With r2SCAN+rVV10, we obtain for C2H2 adsorbed on H-terminated Si(100)-(2×1) with one H per dimer atom (adsorbed without dissociation, 0.85/nm²) (remark: at best metastable, as a reacted form is lower in r2SCAN+rVV10) a vacuum level shift on adsorption of -0.01 eV.
With r2SCAN+rVV10, we obtain for amorphous HfO2 bearing 6.7 OH per nm², with adsorbed C2H2 (adsorbed without dissociation, 0.84/nm²) (remark: one small patch, and a learned potential made the glass) a vacuum level shift on adsorption of -0.08 eV.